{"compound": "Hg2ZnBeS4", "space_group": "I-4, tetragonal", "method": "the study of doping limits (r2SCAN, against HSE06's band edges)", "p-type doping limit relative to the valence band maximum [eV]": 0.06, "n-type doping limit below the CBM [eV]": 0.11, "larger of the n-type and p-type doping limits [eV]": 0.11}
{"compound": "B3AsP2(101) surface", "space_group": "Cc, monoclinic", "method": "r2SCAN+rVV10", "specific surface energy [J m⁻²]": 2.1}
{"compound": "KMg6Hf11Cd3ZnB30", "space_group": "P31m", "method": "r2SCAN meta-GGA", "E_form [eV atom⁻¹]": -0.7}
{"compound": "KLaO2", "space_group": "P63/mmc, hexagonal", "method": "r2SCAN meta-GGA", "E_form [eV atom⁻¹]": -2.9}
{"compound": "Fe5AlB4(041) surface", "space_group": "Pmmm, orthorhombic", "method": "r2SCAN meta-GGA", "specific surface energy [J m⁻²]": 2.4}
{"compound": "Sc17TaMo2TcO36", "space_group": "P1", "method": "HSE06 hybrid DFT", "theoretical energy band gap [eV]": 2.2}
{"compound": "TiWSbAs3", "space_group": "C2/m", "system": "(001) surface, slab: large", "method": "the study of adsorption in BEEF-vdW (on RPBE's structures)", "standard deviation of the hydrogen adsorption energy over the BEEF-vdW ensemble [eV]": 0.10, "standard deviation σ_BEEF of the binding energy of adsorbed CO [eV]": 0.13, "Bayesian error estimate (BEEF-vdW) for the difference in hydrogen and CO adsorption energies [eV]": 0.14}
{"compound": "CoRuP2(11-23) surface", "space_group": "P63/mmc, hexagonal", "system": "spin-paired calculation", "method": "r2SCAN meta-GGA", "specific surface energy [J m⁻²]": 1.1}
{"compound": "CuAl2VN4", "space_group": "Pmn21", "system": "Be on Al's site", "method": "the study of a defect (r2SCAN, against HSE06's band edges)", "formation energy of the defect with the Fermi level at mid-gap, under growth conditions that favour it [eV]": 0.25}
{"compound": "Zr8B5AsN4", "space_group": "P63/mmc, hexagonal", "method": "r2SCAN meta-GGA", "shear modulus μ [GPa]": 148, "modulus of elasticity in tension [GPa]": 363}
{"compound": "ThCr2Si2-type LuIr2Si2", "method": "r2SCAN meta-GGA", "E_form [eV atom⁻¹]": -1.1}
{"compound": "Ag2Pt2O7", "space_group": "Fd-3m, cubic", "method": "r2SCAN meta-GGA", "highest magnetic moment on any atom [Bohr magnetons]": 0.14, "magnetisation μ_0M [T]": 0.09, "absolute DOS spin polarization at E_F [%]": 68, "lowest energy among non-FM spin configurations, referenced to FM [meV per magnetic atom]": 20}
{"compound": "Y2Al25N27", "space_group": "Imm2, orthorhombic", "system": "substitutional beryllium impurity at the aluminum site (Be_Al)", "method": "derived from HSE06, and from the study of a defect (r2SCAN, against HSE06's band edges)", "ΔE between dopant acceptor level E_A and nearest band edge [eV]": 1.26}
{"compound": "Co4(HPO2Cl)(H2PO2)3Cl4·4H2O", "space_group": "P1, triclinic", "method": "r2SCAN+U+rVV10", "shear modulus μ [GPa]": 9, "modulus of elasticity in tension [GPa]": 23}
{"compound": "ZnBe4Se4S", "space_group": "P21, monoclinic", "method": "r2SCAN+rVV10", "bulk modulus B_0 [GPa]": 81}
{"compound": "Cs2Mo6Se3S3", "space_group": "P-3, trigonal", "method": "HSE06 hybrid DFT", "theoretical energy band gap [eV]": 0.6}
{"compound": "Sc2Hf3Ir3Cu2Sn2Sb3", "space_group": "R3m, rhombohedral", "method": "r2SCAN meta-GGA", "shear modulus μ [GPa]": 71, "modulus of elasticity in tension [GPa]": 182}
{"compound": "Cs17Pr18AgS36", "space_group": "P3m1, trigonal", "method": "HSEsol", "remark": "4f levels left out", "theoretical energy band gap [eV]": 2.9}
{"compound": "BiSc2SbO8", "space_group": "P2, monoclinic", "method": "an optimally tuned hybrid (PBE-based, with a spin-orbit correction)", "theoretical difference between the minimum direct gap and the fundamental gap with the optimally tuned hybrid functional [eV]": 0.00}
{"compound": "PdSb32O47", "space_group": "P1, triclinic", "method": "HSEsol", "V/N [Å³/atom]": 17}
{"compound": "Mg4Ge2Te3", "space_group": "P63/mmc, hexagonal", "method": "r2SCAN+rVV10", "bulk modulus B_0 [GPa]": 55}
{"compound": "ScTiNiSi2", "space_group": "Pmmn, orthorhombic", "method": "r2SCAN meta-GGA", "E_form [eV atom⁻¹]": -0.8}
{"compound": "PtIr2O6", "space_group": "P42/mnm, tetragonal", "method": "r2SCAN meta-GGA", "bulk modulus B_0 [GPa]": 280}
{"compound": "Sr8Pd", "space_group": "Fm-3m, cubic", "method": "r2SCAN+rVV10", "weighted surface energy of the Wulff shape [J m⁻²]": 0.40, "degree of flatness of the equilibrium particle shape": 1, "elongation of the Wulff shape": 1, "particle sphericity from the Wulff construction": 0.92, "ΔE_f (5 nm particle) [eV atom⁻¹]": 0.007}
{"compound": "LiCu4Mg5(SO4)5F5", "space_group": "P-1, triclinic", "method": "derived from HSE06, and from the study of self-trapping (r2SCAN, with the carrier's self-interaction removed), with any spin-orbit correction", "theoretical bandgap with any SOC correction, minus the depth of the hole polaron level [eV]": 1.51}
{"compound": "Y5Ir2O12(11-2) surface", "space_group": "C2/m, monoclinic", "method": "r2SCAN meta-GGA", "E_ad (intact CH4, r2SCAN) [eV]": -0.21}
{"compound": "MgZnSiO4", "space_group": "R-3, rhombohedral", "method": "r2SCAN meta-GGA", "E_form [eV atom⁻¹]": -2.7}
{"compound": "Ga5AlSb5As", "space_group": "Pmm2, orthorhombic", "method": "r2SCAN+rVV10", "mass per unit volume [g cm⁻³]": 5.33, "energy above the convex hull of competing phases [meV per atom]": 26, "E_coh [eV atom⁻¹]": 3.23}
{"compound": "NaBaSnTaO6", "space_group": "P42/mmc, tetragonal", "method": "HSE06 hybrid DFT", "total magnetic moment per atom [μ_B/atom]": 0.0}
{"compound": "NiPt3Zn4", "space_group": "I4/mmm, tetragonal", "method": "r2SCAN meta-GGA", "theoretical energy band gap [eV]": 0.0}
{"compound": "Ti6ON2", "space_group": "P-31m, trigonal", "method": "r2SCAN meta-GGA", "V/N [Å³/atom]": 12}
{"compound": "SrBiTaO4F2", "space_group": "Pc", "method": "r2SCAN+rVV10", "V/N [Å³/atom]": 14}